First-principles data

When acetic acid adsorbed on fluorinated anatase TiO2(001), with 4.7 terminal F per nm² (associative (non-dissociative) adsorption at 0.78 nm⁻²) is calculated with HSE06-D3//r²SCAN+rVV10 (remark: not checked against measurements; the real surface's reconstruction is left out), the adsorption energy (negative if bound) is -1.21 eV. We ran optB88-vdW//rev-vdW-DF2 on HF on Rh(100) (remark: the same calculation in rev-vdW-DF2 missed its lab check) and found that its adsorption energy (negative if bound) is -0.23 eV. We ran rev-vdW-DF2 on ZnEt2 adsorbed on TiN(111), with a full layer of F in the places of the next N (associative (non-dissociative) adsorption at 1.08 nm⁻²) (remark: not checked against measurements; an idealized termination) and found that its adsorption energy (negative if bound) is -0.39 eV. We ran rev-vdW-DF2 on RuCl4* on Zn-precovered Ru(0001), 15.7 Zn nm⁻² (surface cell area 1.02 nm²) (remark: this method missed its lab check on clean surfaces) and found that its adsorption energy (negative if bound) is -3.79 eV. We ran RPBE//rev-vdW-DF2 on H2(ads) on Si-terminated t-WSi2(112) (N precoverage = 9.6 nm⁻²) (surface cell area 1.24 nm²) (remark: the same calculation in rev-vdW-DF2 missed its lab check on clean surfaces; the surface itself rearranges; the layer rearranges into a lower form than its reference; may include a further rebuilding of the surface) and found that its adsorption energy (negative if bound) is 0.04 eV and its change in adsorption energy from the clean surface (positive if weaker) is 0.02 eV. We ran rev-vdW-DF2//r²SCAN+rVV10 on NH2 adsorbate on Si(111) with a complete Si–F termination layer (associative (non-dissociative) adsorption at 0.87 nm⁻²) (remark: not checked against measurements; an idealized termination) and found that its adsorption energy (negative if bound) is -1.93 eV. When HCOOH* on F-precovered Ir(211), 12.8 F nm⁻² (surface cell area 1.09 nm²) is calculated with r²SCAN+rVV10//rev-vdW-DF2 (remark: the same calculation in rev-vdW-DF2 missed its lab check on clean surfaces), the adsorption energy (negative if bound) is -1.36 eV and the change in adsorption energy from the clean surface (positive if weaker) is -0.02 eV. When Ru(EtCp)2 adsorbed on Al-terminated RuAl(100) precovered with 13.6 H per nm² (1.61 nm² cell) is calculated with r²SCAN+rVV10//rev-vdW-DF2 (remark: the same calculation in rev-vdW-DF2 missed its lab check on clean surfaces), the adsorption energy (negative if bound) is -1.73 eV. When O3 over fluorinated c-In2O3(111) (bixbyite, 10.1 F per nm²) (associative (non-dissociative) adsorption at 0.56 nm⁻²) is calculated with r²SCAN+rVV10 (remark: not checked against measurements; one of several forms of this termination), the adsorption energy (negative if bound) is -0.72 eV. We ran HSE06-D3//r²SCAN+rVV10 on TaCl5 adsorbed on a bare GaAs(110) slab (associative (non-dissociative) adsorption at 0.74 nm⁻²) (remark: the same calculation in r2SCAN+rVV10 missed its lab check) and found that its adsorption energy (negative if bound) is -1.89 eV. When N2H4 adsorbed on Mo(110) precovered with 3.6 PF3 per nm² (1.12 nm² cell) is calculated with optB88-vdW//rev-vdW-DF2 (remark: the same calculation in rev-vdW-DF2 missed its lab check on clean surfaces), the adsorption energy (negative if bound) is -2.36 eV and the change in adsorption energy from the clean surface (positive if weaker) is -0.65 eV. When Si3H8 adsorbed on Ru/Si-terminated CsCl-type RuSi(110) precovered with 6.2 CO per nm² (0.97 nm² cell) is calculated with r²SCAN+rVV10//rev-vdW-DF2 (remark: the same calculation in rev-vdW-DF2 missed its lab check on clean surfaces; it may split as it lands), the adsorption energy (negative if bound) is -1.40 eV. When CO on clean amorphous HfO2 (associative (non-dissociative) adsorption at 0.84 nm⁻²) is calculated with ωB97M-V//r²SCAN+rVV10 (remark: not checked against measurements; one small patch, and a learned potential made the glass), the adsorption energy (negative if bound) is -0.71 eV. When Si2H6 adsorbed on the Ni/Si-terminated (111) surface of NiSi precovered with 1.9 dmap per nm² (1.54 nm² cell, dmap: 1-dimethylamino-2-propoxide) is calculated with r²SCAN+rVV10//rev-vdW-DF2 (remark: the same calculation in rev-vdW-DF2 missed its lab check on clean surfaces; an adsorbed state may be short-lived; the layer has a lower arrangement that the search missed), the adsorption energy (negative if bound) is -0.56 eV.